Relaxed structures from a DFT study of a Si vacancy near the interface of Si2N2O on Si(001)

They can include metastable forms and reference structures, such as a clean host or a free molecule. Learned potentials proposed many of the starting structures, and made any amorphous part.

A periodic cell (H8N50O25Si160), relaxed in HSE06:
243
Lattice="11.5491 0 0 0 11.5491 0 -0.0578 0.2343 28.0609" pbc="T T T"
N 11.406 0.234 0.143
O 7.34 7.512 0.107
O 6.06 3.025 0.264
N 3.494 3.449 0.283
Si 9.546 3.918 0.79
Si 5.861 7.645 0.834
Si 6.757 11.517 0.753
Si 1.44 0.387 0.891
Si 1.354 7.807 0.899
Si 9.806 0.133 0.963
Si 10.481 7.831 1.004
Si 2.054 4.11 1.081
Si 4.885 3.49 1.297
Si 1.92 9.853 2.016
Si 9.636 5.894 2.097
Si 5.982 9.664 2.107
Si 5.581 5.697 2.168
Si 9.783 9.706 2.243
Si 9.558 2.053 2.26
Si 1.661 2.187 2.373
Si 1.92 6.037 2.357
Si 7.481 1.722 3.223
Si 3.858 2.274 3.294
Si 3.921 9.867 3.343
Si 7.633 5.768 3.42
Si 11.482 5.813 3.601
Si 7.815 9.576 3.562
Si 0.122 9.781 3.6
Si 11.379 2.083 3.732
Si 3.833 6.038 3.671
Si 3.942 0.274 4.686
Si 7.578 3.745 4.667
Si 7.739 11.573 4.835
Si 3.775 4.018 4.881
Si 7.695 7.658 4.887
Si 0.002 7.802 4.903
Si 3.885 8.005 4.887
Si 0.015 0.117 4.981
Si 11.45 3.98 5.04
Si 5.793 0.112 6.17
Si 2.026 0.181 6.178
Si 5.745 3.944 6.166
Si 9.445 3.888 6.213
Si 1.945 7.846 6.246
Si 9.609 0.062 6.279
Si 1.89 3.966 6.277
Si 5.784 7.83 6.268
Si 9.612 7.752 6.27
Si 1.936 2.043 7.616
Si 5.768 2.036 7.558
Si 9.58 2.004 7.616
Si 5.752 5.848 7.577
Si 9.553 5.805 7.606
Si 1.932 5.889 7.601
Si 9.588 9.695 7.637
Si 1.946 9.792 7.575
Si 5.77 9.772 7.601
Si -0.018 5.811 8.93
Si 0.01 9.737 8.95
Si -0.016 2.021 8.95
Si 3.861 2.045 8.957
Si 7.66 2.026 8.973
Si 3.838 5.83 8.97
Si 7.649 5.851 8.988
Si 3.848 9.747 8.974
Si 7.665 9.756 9.004
Si -0.015 0.116 10.326
Si 3.844 0.147 10.334
Si 0.002 7.752 10.255
Si 3.837 7.775 10.282
Si 7.647 7.792 10.311
Si 7.662 0.141 10.375
Si -0.001 3.916 10.36
Si 3.826 3.922 10.385
Si 7.666 3.92 10.379
Si 1.918 7.765 11.64
Si 9.619 7.759 11.593
Si 5.731 0.143 11.746
Si 9.617 0.122 11.697
Si 1.916 0.173 11.692
Si 9.617 3.908 11.732
Si 5.726 7.746 11.67
Si 1.899 3.909 11.783
Si 5.74 3.895 11.765
Si 1.906 9.744 12.921
Si 9.625 9.672 12.925
Si 9.583 5.881 13.022
Si 5.696 9.689 12.961
Si 5.75 5.835 13.082
Si 1.926 5.886 13.082
Si 1.892 2.003 13.235
Si 5.723 2.021 13.232
Si 9.659 1.994 13.154
Si 7.665 9.553 14.185
Si 3.772 9.695 14.318
Si 0.003 9.829 14.261
Si 7.68 5.791 14.437
Si 11.498 6.003 14.366
Si 7.735 1.946 14.509
Si 3.856 5.81 14.483
Si -0.03 2.042 14.671
Si 3.791 1.985 14.687
Si 7.652 11.37 15.582
Si 3.775 7.805 15.713
Si 7.593 7.758 15.713
Si -0.026 8.004 15.658
Si 0.003 4.196 15.827
Si 7.814 3.903 15.879
Si 3.791 11.434 15.896
Si 11.439 11.49 15.933
Si 3.815 4.006 16.061
Si 9.543 8.227 16.901
Si 5.842 10.683 16.891
Si 1.85 7.863 17.078
Si 5.651 8.164 17.062
Si 5.901 3.663 17.226
Si 9.357 11.112 17.156
Si 9.73 4.432 17.289
Si 1.806 4.635 17.308
Si 1.828 11.09 17.262
O 9.272 0.99 18.003
N 1.693 6.294 18.013
N 1.905 9.436 17.992
N 9.093 9.588 18.048
H 10.043 3.355 18.249
N 6.085 2.182 18.259
O 5.341 7.251 18.437
O 1.521 3.479 18.462
Si 9.767 6.587 18.451
N 1.948 0.633 18.617
N 6.312 4.678 18.628
Si 6.156 0.481 18.73
N 8.264 7.154 19.102
Si 1.744 2.192 19.412
Si 5.507 5.961 19.435
Si 8.843 1.438 19.487
Si 6.643 3.246 19.504
Si 8.306 8.85 19.485
N 11.032 7.046 19.617
N 4.879 11.196 19.629
Si 3.334 0.324 19.715
Si 1.126 6.549 19.665
Si 1.685 9.44 19.704
N 7.488 0.467 19.886
H 7.921 6.675 19.928
N 3.381 2.029 19.971
N 8.246 2.999 19.955
N 4.107 5.11 19.98
O 6.831 9.375 19.985
O 0.119 9.637 20.087
N 2.138 7.885 20.331
O 10.124 1.151 20.434
N 2.574 10.605 20.631
Si 4.121 3.399 20.655
Si 10.853 8.375 20.723
O 5.712 3.107 20.844
N 1.344 5.307 20.769
Si 5.521 9.996 20.794
N 0.808 2.486 20.913
O 6.237 6.435 20.873
N 9.243 8.797 20.937
Si 3.002 5.456 21.226
N 4.756 8.571 21.504
Si 7.483 0.326 21.602
Si 10.852 2.054 21.568
Si 8.442 3.252 21.666
O 10.052 3.479 21.768
Si 1.334 3.896 21.77
Si 3.092 8.105 21.807
N 3.051 3.864 21.862
N 6.029 11.115 22.044
H 7.706 4.429 22.102
Si 5.915 7.386 22.186
O 11.484 8.079 22.19
Si 2.44 10.74 22.306
N 8.699 10.959 22.34
N 8.049 1.759 22.477
N 3.098 6.554 22.501
Si 8.684 9.271 22.484
N 7.245 8.327 22.813
O 1.101 11.45 22.796
O 3.635 11.581 22.925
N 2.509 9.196 22.967
N 10.765 1.409 23.187
Si 5.167 0.271 23.328
H 6.035 2.498 23.341
Si 9.155 0.708 23.383
N 5.164 1.991 23.398
N 0.783 4.263 23.42
N 5.377 6.338 23.59
Si 11.033 7.998 23.743
H 6.995 8.482 23.788
Si 0.827 1.087 23.86
N 2.206 2.129 23.937
N 10.389 6.442 23.94
N 9.736 9.124 23.91
Si 3.751 5.956 24
O 7.769 5.633 24.135
Si 3.873 2.597 24.3
N 3.476 4.303 24.427
Si 11.27 5.08 24.412
Si 1.875 3.673 24.646
Si 2.106 9.304 24.617
N 0.818 8.139 24.828
Si 9.139 5.836 24.908
Si 6.386 5.926 24.893
H 1.609 10.613 24.907
N 8.572 11.584 24.893
N 5.484 11.372 24.956
N 9.888 4.299 25.074
Si 9.266 10.06 25.274
H 5.235 10.444 25.271
O 0.601 0.738 25.425
N 3.174 6.78 25.41
O 6.467 7.315 25.741
O 3.374 9.304 25.709
N 0.639 5.519 25.845
Si 1.481 6.959 25.876
N 4.158 2.115 25.975
O 6.162 4.694 25.961
N 6.938 2.017 26.103
Si 5.479 1.056 26.152
O 8.175 9.247 26.169
Si 8.307 1.005 26.332
N 9.835 1.749 26.344
N 1.624 3.243 26.314
O 8.893 6.69 26.268
O 10.485 10.512 26.251
Si 11.03 0.497 26.529
Si 9.757 3.429 26.514
Si 7.741 7.775 26.629
Si 3.503 7.963 26.633
Si 6.824 3.532 26.95
Si 2.956 2.489 27.129
Si 0.783 4.426 27.222
N 1.954 7.676 27.382
N 8.39 3.916 27.459
O 5.537 0.39 27.669
N 10.804 3.983 27.734
O 4.684 8.054 27.702
H 10.018 8.193 27.652
O 2.471 1.066 27.798
N 8.241 0.297 27.978

A periodic cell (H8N50O25Si160), relaxed in HSE06:
243
Lattice="11.5491 0 0 0 11.5491 0 -0.0578 0.2343 28.0609" pbc="T T T"
N 11.317 0.094 0.134
O 7.34 7.543 0.082
Si 6.619 0.005 0.69
Si 1.316 11.315 0.669
Si 9.56 3.916 0.821
N 1.933 4.471 0.786
Si 1.277 7.697 0.847
Si 5.894 7.665 0.873
Si 9.694 0.08 0.989
Si 10.407 7.817 0.993
Si 3.139 3.172 1.157
Si 5.397 3.688 1.258
Si 1.809 5.743 2.038
Si 9.607 5.884 2.123
Si 5.974 9.692 2.067
Si 1.873 9.609 2.17
Si 5.962 1.651 2.263
Si 9.817 2.046 2.276
Si 5.713 5.78 2.266
Si 9.725 9.672 2.276
Si 2.831 2.121 3.33
Si 3.93 9.792 3.341
Si 11.506 5.701 3.531
Si 3.712 5.876 3.477
Si 7.692 5.866 3.534
Si 0.301 1.988 3.619
Si 7.856 1.961 3.563
Si 7.758 9.634 3.589
Si 0.036 9.713 3.67
Si 3.708 0.232 4.622
Si 3.64 3.908 4.78
Si 3.784 7.851 4.786
Si 7.728 0.058 4.906
Si 7.67 3.904 4.862
Si -0.009 7.69 4.89
Si 0.007 0.097 4.992
Si 11.489 3.869 4.981
Si 7.69 7.738 4.95
Si 5.667 0.156 6.074
Si 5.651 3.893 6.104
Si 1.915 7.788 6.245
Si 5.694 7.78 6.209
Si 1.96 0.068 6.253
Si 9.543 3.897 6.281
Si 1.864 3.954 6.297
Si 9.62 7.733 6.294
Si 9.604 11.592 6.308
Si 5.712 2.02 7.535
Si 5.682 5.805 7.531
Si 5.681 9.77 7.505
Si 1.905 2.003 7.61
Si 9.577 1.985 7.641
Si 9.589 5.805 7.649
Si 1.904 5.863 7.627
Si 1.903 9.707 7.621
Si 9.607 9.675 7.654
Si 7.622 2.007 8.946
Si 7.611 5.809 8.939
Si 7.608 9.734 8.925
Si 3.825 2.029 8.956
Si 11.523 2.002 8.972
Si -0.018 5.814 8.983
Si 3.816 5.815 8.979
Si -0.012 9.698 9.002
Si 3.828 9.723 8.973
Si 3.822 0.13 10.328
Si 7.628 0.109 10.334
Si 11.524 0.099 10.342
Si -0.011 7.736 10.31
Si 3.827 7.761 10.288
Si 7.609 7.77 10.257
Si -0.016 3.9 10.377
Si 3.801 3.906 10.387
Si 7.634 3.899 10.36
Si 9.572 7.744 11.581
Si 5.714 0.127 11.732
Si 9.584 0.105 11.677
Si 1.905 0.166 11.699
Si 9.587 3.896 11.723
Si 5.717 7.731 11.664
Si 1.916 7.761 11.661
Si 1.883 3.901 11.794
Si 5.719 3.882 11.76
Si 1.9 9.742 12.929
Si 9.601 9.66 12.913
Si 9.554 5.872 13.015
Si 5.686 9.678 12.956
Si 9.634 1.98 13.14
Si 5.736 5.823 13.08
Si 1.915 5.878 13.09
Si 1.88 1.997 13.239
Si 5.709 2.008 13.223
Si 7.654 9.551 14.184
Si -0.013 9.825 14.25
Si 3.765 9.696 14.32
Si 7.663 5.786 14.438
Si 11.478 6.002 14.357
Si 7.719 1.944 14.502
Si 3.843 5.807 14.487
Si 3.78 1.982 14.686
Si 11.5 2.038 14.661
Si 7.647 11.373 15.577
Si 3.765 7.806 15.71
Si 7.59 7.755 15.711
Si -0.03 8.004 15.652
Si -0.011 4.197 15.822
Si 7.803 3.9 15.876
Si 3.787 11.437 15.897
Si 11.433 11.49 15.923
Si 3.799 4.003 16.061
Si 9.545 8.23 16.894
Si 5.839 10.686 16.883
Si 5.645 8.17 17.047
Si 1.844 7.868 17.084
Si 9.357 11.123 17.148
Si 5.887 3.664 17.215
Si 9.72 4.435 17.288
Si 1.79 4.643 17.314
Si 1.823 11.104 17.265
O 9.285 1 17.998
N 1.687 6.3 18.028
N 1.901 9.445 17.993
N 9.096 9.597 18.035
H 10.039 3.36 18.248
N 6.079 2.188 18.25
Si 9.771 6.593 18.449
O 5.323 7.253 18.414
O 1.494 3.498 18.475
N 1.94 0.661 18.613
N 6.293 4.681 18.616
Si 6.155 0.491 18.716
N 8.267 7.168 19.085
Si 1.732 2.215 19.427
Si 5.497 5.97 19.415
Si 8.847 1.46 19.477
Si 6.633 3.253 19.494
Si 8.304 8.862 19.466
N 11.03 7.039 19.631
N 4.861 11.213 19.599
Si 3.321 0.347 19.713
Si 1.126 6.545 19.688
Si 1.677 9.45 19.703
N 7.495 0.482 19.869
N 8.238 3.018 19.948
H 7.908 6.687 19.903
O 6.823 9.396 19.944
N 3.369 2.055 19.981
N 4.11 5.128 20.007
O 0.105 9.646 20.066
N 2.124 7.9 20.348
O 10.126 1.189 20.434
N 2.548 10.63 20.627
Si 4.122 3.415 20.676
Si 10.851 8.385 20.715
O 5.712 3.108 20.841
N 1.355 5.309 20.802
O 6.263 6.473 20.82
Si 5.514 10.02 20.756
N 0.817 2.505 20.948
N 9.24 8.811 20.924
Si 3.01 5.474 21.257
N 4.74 8.594 21.455
Si 7.484 0.346 21.585
Si 10.844 2.092 21.577
Si 8.425 3.271 21.66
O 10.034 3.512 21.773
Si 1.361 3.901 21.828
Si 3.088 8.129 21.818
N 3.08 3.884 21.909
N 6.012 11.158 21.991
H 7.682 4.442 22.104
Si 5.917 7.435 22.11
O 11.498 8.117 22.183
Si 2.43 10.784 22.303
N 8.694 10.983 22.345
N 8.036 1.779 22.471
N 3.089 6.581 22.53
Si 8.69 9.296 22.465
N 7.194 8.442 22.746
O 1.094 11.47 22.838
O 3.614 11.702 22.829
N 2.562 9.251 22.988
N 10.748 1.444 23.196
Si 5.151 0.331 23.259
Si 9.142 0.738 23.385
N 5.137 2.043 23.443
H 5.994 2.576 23.438
N 0.815 4.271 23.466
N 5.409 6.35 23.475
Si 11.092 8.049 23.748
H 6.856 8.712 23.668
Si 0.805 1.127 23.879
O 7.955 5.998 23.913
N 9.746 9.132 23.892
N 2.153 2.184 24.025
Si 3.801 5.957 24.003
N 10.536 6.488 24.032
Si 3.818 2.593 24.353
N 3.494 4.317 24.525
Si 11.324 5.079 24.463
Si 2.171 9.334 24.645
Si 6.533 5.981 24.664
Si 1.866 3.755 24.811
N 0.885 8.155 24.829
N 5.51 11.365 24.837
Si 9.206 5.925 24.889
H 1.667 10.641 24.942
N 8.59 11.625 24.911
N 9.898 4.36 25.108
H 5.391 10.409 25.134
Si 9.222 10.059 25.247
O 0.553 0.721 25.435
O 6.54 4.552 25.418
N 3.251 6.816 25.401
O 6.435 7.209 25.737
Si 1.56 6.939 25.842
O 3.424 9.328 25.752
N 0.856 5.388 25.86
N 4.065 1.961 26.002
Si 5.455 0.981 26.095
O 8.092 9.229 26.073
N 6.889 1.99 26.175
O 10.444 10.473 26.24
O 8.885 6.699 26.277
Si 8.289 1.02 26.381
N 9.831 1.781 26.397
Si 10.949 0.472 26.495
N 1.651 3.15 26.48
Si 9.816 3.476 26.553
Si 7.695 7.761 26.595
Si 6.886 3.63 26.736
Si 3.544 7.971 26.654
Si 2.857 2.151 27.204
Si 0.929 4.384 27.412
N 1.961 7.681 27.352
N 8.413 3.893 27.474
O 5.501 11.686 27.491
O 5.704 4.057 27.72
H 9.92 8.219 27.657
O 2.344 0.649 27.758
N 10.867 4.073 27.78
O 4.681 8.014 27.764
N 8.203 0.265 27.974

A periodic cell (H8N50O25Si160, charge -1, net moment 1 μB), relaxed in HSE06:
243
Lattice="11.5491 0 0 0 11.5491 0 -0.0578 0.2343 28.0609" pbc="T T T"
O 7.336 7.476 0.079
N 11.328 0.206 0.223
N 1.886 4.537 0.732
Si 6.581 11.502 0.729
Si 9.53 3.946 0.824
Si 1.393 0.105 0.93
Si 5.887 7.588 0.864
Si 1.279 7.713 0.856
Si 9.701 0.115 1.007
Si 10.414 7.831 0.995
Si 2.973 3.175 1.137
Si 5.238 3.552 1.418
Si 1.783 5.764 2.018
Si 1.872 9.639 2.042
Si 9.6 5.908 2.128
Si 5.961 9.607 2.067
Si 9.624 2.07 2.276
Si 5.695 5.709 2.269
Si 9.74 9.691 2.274
Si 5.777 1.485 2.463
Si 2.127 1.605 2.692
Si 3.897 9.782 3.285
Si 11.503 5.73 3.531
Si 3.703 5.887 3.466
Si 7.683 5.864 3.534
Si 0.015 2.012 3.63
Si 7.739 1.957 3.628
Si 7.767 9.633 3.575
Si 0.088 9.726 3.624
Si 3.829 0.418 4.254
Si 3.794 7.88 4.772
Si 7.688 3.929 4.897
Si 3.786 4.01 4.875
Si 0.002 7.726 4.875
Si 7.691 7.745 4.948
Si 7.738 11.581 4.941
Si 0.006 0.089 4.986
Si 11.507 3.907 4.98
Si 5.638 0.172 6.018
Si 2.072 0.141 6.085
Si 5.728 3.97 6.201
Si 1.929 7.809 6.229
Si 5.698 7.805 6.209
Si 1.911 3.928 6.262
Si 9.575 3.916 6.298
Si 9.632 7.745 6.284
Si 9.625 11.584 6.322
Si 5.73 2.018 7.523
Si 1.933 9.787 7.531
Si 5.68 9.807 7.487
Si 1.929 1.982 7.572
Si 9.591 1.99 7.642
Si 1.931 5.866 7.59
Si 5.724 5.874 7.593
Si 9.604 5.828 7.656
Si 9.612 9.675 7.663
Si 3.836 2.04 8.939
Si 7.633 2.017 8.944
Si 3.822 9.747 8.944
Si 7.608 9.751 8.921
Si 0.002 2.009 8.951
Si 0.013 5.824 8.968
Si 3.82 5.834 8.981
Si 7.648 5.848 8.978
Si 0.029 9.724 8.959
Si -0.01 0.109 10.327
Si 3.83 0.144 10.316
Si 7.639 0.122 10.334
Si 0.018 7.762 10.282
Si 3.823 7.789 10.276
Si 7.628 7.806 10.279
Si 0 3.907 10.363
Si 3.81 3.914 10.377
Si 7.648 3.911 10.362
Si 9.604 7.77 11.575
Si 5.72 0.138 11.727
Si 9.6 0.116 11.669
Si 1.914 0.177 11.693
Si 9.604 3.906 11.717
Si 5.717 7.749 11.658
Si 1.924 7.779 11.662
Si 1.893 3.911 11.789
Si 5.726 3.894 11.756
Si 9.616 9.678 12.917
Si 1.904 9.757 12.933
Si 9.567 5.887 13.005
Si 5.688 9.692 12.957
Si 9.643 1.991 13.136
Si 5.737 5.838 13.074
Si 1.92 5.89 13.086
Si 1.885 2.007 13.237
Si 5.713 2.018 13.221
Si 7.66 9.561 14.181
Si 3.769 9.707 14.325
Si -0.007 9.84 14.259
Si 7.669 5.799 14.428
Si 11.483 6.013 14.358
Si 7.724 1.952 14.499
Si 3.846 5.817 14.487
Si 3.783 1.99 14.687
Si 11.504 2.048 14.663
Si 7.647 11.38 15.579
Si 3.762 7.814 15.714
Si 7.588 7.765 15.709
Si 11.515 8.014 15.656
Si -0.012 4.207 15.824
Si 7.8 3.91 15.872
Si 3.786 11.445 15.904
Si 11.431 11.502 15.932
Si 3.799 4.012 16.064
Si 9.538 8.239 16.902
Si 5.839 10.692 16.889
Si 1.838 7.875 17.089
Si 5.643 8.173 17.052
Si 5.886 3.67 17.22
Si 9.351 11.128 17.157
Si 9.715 4.446 17.287
Si 1.787 4.649 17.319
Si 1.818 11.11 17.271
O 9.272 1.003 18.009
N 1.678 6.307 18.031
N 1.893 9.451 17.999
N 9.087 9.603 18.047
H 10.025 3.369 18.247
N 6.073 2.191 18.256
O 5.323 7.255 18.421
O 1.493 3.499 18.477
Si 9.762 6.602 18.456
N 1.93 0.662 18.622
N 6.291 4.685 18.623
Si 6.146 0.492 18.727
N 8.259 7.175 19.096
Si 1.723 2.217 19.434
Si 5.49 5.971 19.425
Si 8.835 1.455 19.49
Si 6.627 3.255 19.501
Si 8.296 8.869 19.483
N 11.018 7.05 19.637
N 4.851 11.212 19.609
Si 3.311 0.346 19.724
Si 1.114 6.554 19.691
Si 1.665 9.455 19.71
N 7.482 0.481 19.883
H 7.9 6.693 19.914
N 3.361 2.054 19.986
N 8.23 3.015 19.956
N 4.099 5.128 20.004
O 6.814 9.395 19.961
O 0.093 9.649 20.074
O 10.114 1.18 20.444
N 2.115 7.905 20.351
N 2.535 10.632 20.636
Si 4.111 3.415 20.68
Si 10.838 8.392 20.73
O 5.702 3.113 20.844
N 1.339 5.313 20.796
O 6.249 6.468 20.835
Si 5.503 10.018 20.772
N 0.799 2.507 20.947
N 9.228 8.819 20.942
Si 2.994 5.474 21.252
N 4.736 8.589 21.469
Si 7.472 0.344 21.602
Si 10.833 2.083 21.59
Si 8.415 3.266 21.67
O 10.023 3.504 21.779
Si 1.338 3.906 21.826
Si 3.079 8.129 21.825
N 3.058 3.885 21.899
N 6.001 11.151 22.007
H 7.671 4.44 22.101
Si 5.906 7.423 22.138
O 11.48 8.121 22.196
Si 2.413 10.781 22.314
N 8.68 10.982 22.361
N 8.024 1.777 22.483
N 3.076 6.578 22.524
Si 8.679 9.296 22.494
N 7.204 8.401 22.78
O 1.073 11.46 22.848
O 3.602 11.693 22.834
N 2.547 9.246 22.991
N 10.732 1.436 23.204
Si 5.136 0.328 23.275
Si 9.127 0.734 23.41
N 5.118 2.043 23.424
H 5.984 2.561 23.449
N 0.79 4.282 23.461
N 5.383 6.343 23.501
H 6.907 8.601 23.734
Si 11.065 8.042 23.762
Si 0.78 1.109 23.902
N 9.737 9.143 23.922
N 2.135 2.169 24.004
O 7.885 5.861 23.964
Si 3.769 5.953 24.007
N 10.481 6.479 24.008
Si 3.805 2.589 24.348
N 3.462 4.311 24.499
Si 11.302 5.089 24.472
Si 6.476 5.977 24.728
Si 2.159 9.333 24.653
Si 1.843 3.728 24.775
N 0.863 8.161 24.83
Si 9.174 5.889 24.891
N 5.49 11.376 24.857
N 8.573 11.621 24.93
H 1.672 10.647 24.954
N 9.889 4.341 25.115
H 5.359 10.422 25.158
Si 9.241 10.079 25.292
N 3.219 6.805 25.4
O 0.526 0.722 25.452
O 6.371 4.628 25.609
O 6.449 7.289 25.697
O 3.432 9.311 25.735
N 0.775 5.444 25.877
Si 1.53 6.955 25.857
N 4.049 1.987 25.989
Si 5.436 1.004 26.111
O 8.12 9.247 26.132
N 6.883 2.001 26.152
O 8.873 6.694 26.262
O 10.443 10.501 26.302
Si 8.275 1.021 26.402
N 9.817 1.771 26.422
N 1.603 3.184 26.436
Si 10.988 0.489 26.597
Si 9.79 3.462 26.567
Si 7.707 7.771 26.601
Si 3.527 7.963 26.654
Si 6.837 3.603 26.818
Si 2.804 2.158 27.175
N 1.951 7.696 27.35
Si 0.881 4.419 27.38
N 8.385 3.911 27.479
O 5.472 11.733 27.52
O 2.296 0.672 27.684
O 4.683 7.966 27.748
H 9.906 8.199 27.661
N 10.836 4.066 27.791
O 5.704 3.79 27.92
N 8.161 0.3 28.015

A periodic cell (H8N50O25Si160, charge +1, net moment 1 μB), relaxed in HSE06:
243
Lattice="11.5491 0 0 0 11.5491 0 -0.0578 0.2343 28.0609" pbc="T T T"
N 11.325 0.08 0.124
O 7.34 7.551 0.078
Si 1.324 11.283 0.642
Si 6.642 11.484 0.642
Si 9.564 3.925 0.815
N 1.929 4.46 0.787
Si 1.279 7.687 0.837
Si 5.893 7.669 0.856
Si 9.709 0.054 0.975
Si 10.411 7.812 0.983
Si 3.106 3.143 1.151
Si 5.336 3.75 1.221
Si 1.805 5.738 2.033
Si 6.262 1.78 2.079
Si 9.611 5.886 2.121
Si 5.974 9.681 2.078
Si 1.873 9.598 2.161
Si 9.847 2.036 2.251
Si 5.71 5.804 2.276
Si 9.735 9.661 2.274
Si 3.919 9.793 3.343
Si 2.773 2.147 3.351
Si 11.508 5.706 3.531
Si 3.703 5.884 3.478
Si 7.7 5.87 3.531
Si 7.943 1.972 3.639
Si 7.769 9.627 3.585
Si 0.287 1.995 3.657
Si 0.043 9.709 3.668
Si 3.7 0.226 4.636
Si 3.622 3.924 4.79
Si 3.79 7.854 4.792
Si 7.673 3.933 4.888
Si -0.005 7.692 4.893
Si 7.726 11.583 4.923
Si 0.006 0.086 4.998
Si 11.483 3.89 4.998
Si 7.693 7.737 4.956
Si 5.665 0.157 6.091
Si 5.642 3.894 6.112
Si 1.918 7.797 6.247
Si 5.698 7.782 6.214
Si 1.953 0.087 6.265
Si 9.544 3.911 6.306
Si 1.857 3.972 6.316
Si 9.625 7.738 6.297
Si 9.607 11.597 6.323
Si 5.713 2.025 7.545
Si 5.681 5.809 7.538
Si 5.684 9.766 7.515
Si 1.906 2.019 7.623
Si 1.906 5.88 7.64
Si 1.913 9.715 7.624
Si 9.577 1.992 7.653
Si 9.592 5.82 7.665
Si 9.61 9.676 7.661
Si 7.61 5.813 8.947
Si 7.612 9.738 8.934
Si 3.826 2.034 8.966
Si 7.622 2.01 8.956
Si 11.523 2.008 8.982
Si -0.015 5.824 8.995
Si 3.818 5.821 8.988
Si -0.005 9.707 9.004
Si 3.832 9.728 8.982
Si 3.824 0.135 10.335
Si 7.63 0.112 10.342
Si 11.526 0.104 10.348
Si -0.007 7.746 10.316
Si 3.83 7.765 10.296
Si 7.609 7.773 10.264
Si -0.014 3.907 10.385
Si 3.804 3.911 10.394
Si 7.635 3.903 10.367
Si 9.574 7.75 11.583
Si 5.716 0.131 11.739
Si 9.586 0.108 11.682
Si 1.907 0.17 11.704
Si 9.589 3.9 11.728
Si 5.719 7.735 11.671
Si 1.919 7.766 11.668
Si 1.885 3.904 11.8
Si 5.721 3.886 11.766
Si 1.903 9.746 12.933
Si 9.603 9.664 12.916
Si 9.556 5.876 13.017
Si 5.688 9.682 12.961
Si 9.636 1.984 13.143
Si 5.738 5.827 13.084
Si 1.917 5.881 13.094
Si 1.882 2 13.243
Si 5.71 2.011 13.228
Si 7.656 9.553 14.186
Si 3.767 9.699 14.323
Si -0.011 9.827 14.251
Si 7.665 5.788 14.44
Si 11.48 6.004 14.359
Si 7.721 1.946 14.504
Si 3.845 5.808 14.489
Si 3.781 1.984 14.689
Si 11.502 2.04 14.664
Si 7.65 11.375 15.576
Si 3.767 7.807 15.71
Si 7.591 7.758 15.711
Si -0.027 8.006 15.651
Si -0.01 4.198 15.822
Si 7.805 3.901 15.876
Si 3.789 11.439 15.898
Si 11.434 11.492 15.923
Si 3.8 4.004 16.062
Si 9.547 8.231 16.892
Si 5.841 10.687 16.88
Si 5.647 8.171 17.046
Si 1.846 7.868 17.083
Si 9.359 11.124 17.147
Si 5.888 3.665 17.214
Si 9.722 4.435 17.287
Si 1.791 4.643 17.312
Si 1.824 11.103 17.263
O 9.288 1.003 17.994
N 1.689 6.3 18.025
N 1.902 9.445 17.99
N 9.098 9.597 18.032
N 6.079 2.189 18.248
H 10.042 3.359 18.247
Si 9.773 6.592 18.444
O 5.324 7.255 18.413
O 1.495 3.498 18.474
N 1.941 0.66 18.611
N 6.293 4.681 18.614
Si 6.157 0.492 18.711
N 8.268 7.167 19.08
Si 1.733 2.214 19.422
Si 5.497 5.97 19.412
Si 8.848 1.462 19.472
Si 6.633 3.253 19.494
Si 8.304 8.861 19.46
N 11.031 7.039 19.626
N 4.863 11.213 19.594
Si 3.323 0.347 19.707
Si 1.127 6.545 19.684
Si 1.678 9.45 19.7
N 7.497 0.483 19.864
N 8.239 3.019 19.946
H 7.909 6.686 19.897
O 6.824 9.395 19.938
N 3.37 2.054 19.978
N 4.111 5.128 20.004
O 0.108 9.646 20.067
N 2.125 7.899 20.345
O 10.125 1.188 20.432
N 2.553 10.629 20.624
Si 4.122 3.415 20.67
Si 10.853 8.384 20.709
Si 5.514 10.018 20.747
O 5.712 3.107 20.842
N 1.356 5.309 20.799
O 6.265 6.471 20.817
N 0.818 2.504 20.946
N 9.241 8.808 20.919
Si 3.011 5.473 21.254
N 4.74 8.594 21.452
Si 7.485 0.345 21.578
Si 10.845 2.093 21.571
Si 8.427 3.272 21.656
O 10.036 3.512 21.773
Si 1.361 3.901 21.82
Si 3.088 8.127 21.812
N 3.082 3.883 21.909
N 6.013 11.155 21.984
H 7.684 4.441 22.106
Si 5.918 7.436 22.103
O 11.497 8.11 22.179
Si 2.433 10.782 22.298
N 8.692 10.98 22.343
N 8.037 1.778 22.467
N 3.088 6.58 22.528
Si 8.689 9.293 22.456
N 7.192 8.443 22.742
O 1.095 11.466 22.833
O 3.615 11.693 22.842
N 2.561 9.248 22.983
N 10.75 1.443 23.192
Si 5.155 0.324 23.253
Si 9.145 0.737 23.373
H 5.991 2.583 23.385
N 5.149 2.034 23.453
N 0.815 4.267 23.465
N 5.409 6.349 23.471
Si 11.093 8.045 23.741
H 6.839 8.738 23.65
Si 0.805 1.125 23.867
O 7.957 6.004 23.914
N 9.746 9.127 23.886
N 2.157 2.178 24.022
Si 3.802 5.955 23.995
N 10.538 6.484 24.034
Si 3.822 2.593 24.341
N 3.497 4.314 24.524
Si 11.323 5.073 24.462
Si 2.168 9.334 24.637
Si 6.533 5.979 24.656
Si 1.869 3.747 24.798
N 0.884 8.153 24.827
N 5.516 11.354 24.834
Si 9.207 5.926 24.889
H 1.663 10.639 24.942
N 8.596 11.625 24.906
N 9.894 4.357 25.111
H 5.362 10.402 25.133
Si 9.222 10.053 25.236
O 0.552 0.724 25.428
O 6.549 4.545 25.408
N 3.251 6.811 25.398
O 6.431 7.197 25.744
O 3.423 9.328 25.747
Si 1.558 6.937 25.835
N 0.851 5.389 25.866
N 4.066 1.957 25.998
Si 5.453 0.974 26.08
O 8.09 9.228 26.068
N 6.888 1.981 26.192
O 10.442 10.468 26.237
O 8.886 6.696 26.281
Si 8.291 1.012 26.367
N 9.828 1.776 26.412
Si 10.949 0.466 26.481
N 1.647 3.145 26.473
Si 9.813 3.474 26.552
Si 7.695 7.758 26.586
Si 3.543 7.97 26.642
Si 6.885 3.631 26.727
Si 2.847 2.137 27.183
N 1.963 7.679 27.348
Si 0.927 4.384 27.4
N 8.407 3.888 27.483
O 5.493 11.671 27.482
O 2.353 0.631 27.745
O 5.69 4.069 27.701
H 9.918 8.223 27.651
N 10.867 4.071 27.779
O 4.676 8.019 27.761
N 8.214 11.777 27.961
